{"formula": "triclinic ordered In0.5Al0.5Se", "sg": "No. 2", "case": "(110) face, 14.1 Å thick film", "xc": "HISS", "ionization energy [eV]": 5.4}
{"formula": "tetragonal BeGeSb2", "sg": "No. 122", "case": "(110) face, 10.3 Å thick film", "xc": "MS-B86bl", "ionization energy [eV]": 4.6}
{"formula": "BSe", "sg": "R-3m", "case": "sheet, 1 layer", "xc": "DFT (LDA)", "ionization energy [eV]": 5.9}
{"formula": "monoclinic FeSrO2Cl", "sg": "No. 12", "case": "(110) face, 10.8 Å thick film", "xc": "HSE12s", "remark": "not the ground state", "ionization energy [eV]": 6.3}
{"formula": "orthorhombic SrO2", "sg": "No. 71", "case": "(100) face, 14.7 Å thick film", "xc": "optB88-vdW", "ionization energy [eV]": 3.4}
{"formula": "Sc2In3GaN6", "sg": "C2/m", "case": "(100) surface, 4.8 Å film", "xc": "HISS+SOC", "ionization energy [eV]": 4.0}
{"formula": "orthorhombic Cs2Se", "sg": "No. 43", "case": "(010) face, 19.2 Å thick film", "xc": "DFT-HSE06", "ionization energy [eV]": 3.0}
{"formula": "ZrTiO4", "sg": "C2/m", "case": "(001) surface, 7.2 Å film", "xc": "DFT-HSE06", "ionization energy [eV]": 7.2}